Computed values

Task: estimate the HSE06 result for near-interface oxygen vacancy in a-Al$_2$O$_3$/a-SiO$_2$ (site in the amorphous SiO$_2$ film, 1.4 Å off interface 2, bonds to 1 aluminum and 1 silicon) (remark: one site in one model; a metastable level; not converged with the cell's size; this method missed its lab check; includes rebonding).
Answer: vertical defect level above the valence band edge of amorphous Al$_2$O$_3$, charge state +1 to +2 0.79 eV, energy gained by relaxing the defect in charge state +2 from the geometry of charge state +1 2.91 eV and ΔQ between the relaxed geometries of charge states +2 and +1 10.7 amu^½ Å